[DFT-r2SCAN] Ca4CuAu3 [Pmm2]: perceptual lightness L* = 77, color coordinate a* = -1, b* value = 5, CIELAB chroma = 5
[DFT-r2SCAN] Ti2CrNi [P4/mmm]: perceptual lightness L* = 75, color coordinate a* = 2, b* value = -4, CIELAB chroma = 4
[DFT-r2SCAN] PdCuAu2 [Fm-3m]: perceptual lightness L* = 82, color coordinate a* = 1, b* value = 7, CIELAB chroma = 8
[DFT-r2SCAN] MgCu8 [I4/mmm]: perceptual lightness L* = 86, color coordinate a* = 5, b* value = 11, CIELAB chroma = 12
[DFT-r2SCAN] NiAuZn2 [P4/mmm]: perceptual lightness L* = 76, color coordinate a* = 10, b* value = 9, CIELAB chroma = 14
[DFT-r2SCAN] TaAu [P4/nmm]: perceptual lightness L* = 81, color coordinate a* = -5, b* value = 0.00, CIELAB chroma = 5
[DFT-r2SCAN] Sr3PtAl3Ge2 [P-62m]: perceptual lightness L* = 78, color coordinate a* = -3, b* value = 8, CIELAB chroma = 8
[DFT-r2SCAN] Y4Rh3In [P4/mmm]: perceptual lightness L* = 68, color coordinate a* = 5, b* value = -2, CIELAB chroma = 6